Simulation summary

We ran r²SCANh on substitutional sulfur on the tellurium site in Na<sub>2</sub>K<sub>2</sub>SeTe in P4mm (1 out of 8) and found that its calculated maximum gap around the Fermi energy is 3.021 eV and its calculated energy gap between occupied and unoccupied states is 3.021 eV.

When the InIrY<sub>2</sub>(1 1 0) surface in P4/mmm (d<sub>slab</sub> = 12.1 Å) is calculated with r2SCAN, the work function is 3.50 eV.

When the (100) surface of HfTiSi in P4/nmm (11.2 Å film) is calculated with HSEsol+SOC (remark: doubtful: it includes the strain energy of another functional's geometry), the specific surface energy is 2.62 J/m2.

When a neutral Li interstitial in Ca4Bi6O13 in Amm2 (46-atom cell, from the pure elements) is calculated with BEEF-vdW (remark: doubtful: it includes the strain energy of another functional's geometry), the defect formation enthalpy ΔH<sub>f</sub> is -0.33 eV.